First-principles data

| compound | space group | case | method | remark | A_iso(⁶⁹Ga) [MHz] | ⁶⁹Ga anisotropic hyperfine parameter b (A∥ = a + 2b) [MHz] |
|---|---|---|---|---|---|---|
| wurtzite GaN | P63mc | B on Ga's site next to Zn on Ga's site, charge 0, spin 1/2, about C1 symmetry, nucleus: Ga with 4 N at 1.92 to 1.94 Å, 1.93 Å from the atom with the most spin | DD-PBE0 on HSE06 geometries | the isotropic part lacks core polarization | -101 | -1.15 |